ReS2Te2Zr (P3m1, No. 156) by rVV10 → bulk modulus 43 GPa
ClLuTe (P4/nmm, No. 129) by rMS-RPBEl → volume 24.4 Å³ per atom
Pb2MgS2Se (I4/mmm) by PET-MAD-S 1.6 (machine-learned potential) → lowest optical phonon at the zone centre (negative if imaginary) 36.40 cm⁻¹
F6FeLi (R-3, No. 148), +3.6% [0001]/[11-20] shear strain by DFT-HSE06 (remark: without LO-TO splitting) → highest zone-center phonon 685 cm⁻¹
Ti3Mn (Immm) by MACE-MPA-0 (machine-learned potential) → volume 15.0 Å³ per atom
CsKRb2S2 (P-4m2, No. 115) by DFT-r2SCAN → lattice constant a 5.510 Å, lattice constant c 7.790 Å, density 2.858 g/cm³, mean distance to the nearest neighbour 3.355 Å, shortest distance from K to its first shell of neighbours 3.314 Å, longest distance from K to its first shell of neighbours 3.314 Å
tin triphosphide (Pmm2, No. 25), in the SnAs3 lattice by DFT (LDA) → density of states within about 0.2 eV of the Fermi level 0.466 states/eV per atom
MoW3 (Immm, No. 71), biaxial ε∥ = +1%, (010) plane by r2SCAN+SOC → volume 16.0 Å³ per atom
Nb2Pt (I4/mcm, No. 140), biaxial ε∥ = -1.6%, (001) plane by PET-MAD-S 1.6 (machine-learned potential) (remark: without LO-TO splitting) → highest zone-center phonon 263 cm⁻¹
CdIn2PbO6 (R-3) by DFT-HSE06 (remark: doubtful: it includes the strain energy of another functional's geometry) → formation energy -1.18 eV per atom
BaInPdSi2 (I4mm, No. 107) by DFT-PBEsol → elastic constant C33 122.7 GPa, elastic constant C44 33.18 GPa, Drude plasma energy (mean over directions) 4.205 eV, Drude plasma energy (in the basal plane) 4.121 eV, Drude plasma energy (along c) 4.370 eV, resistivity times mean free path, ρλ (mean over directions) 20.34 10⁻¹⁶ Ω m²
Sc6AlSnC2 (Fm-3m) by DFT-r2SCAN → density 3.957 g/cm³, mean distance to the nearest neighbour 2.446 Å, lattice constant a 9.035 Å, mean distance from Al to its 12 nearest neighbours 3.195 Å, mean distance from Sn to its 12 nearest neighbours 3.195 Å